Calculated properties

## in-plane diffusion of H in the Σ3 (112)/[1-10] symmetric tilt GB of BCC W
DFT (r2SCAN) results
remark: this method missed its lab check
segregation energy referenced to the solute's lowest-energy site in bulk W (negative values favor segregation): -0.65 eV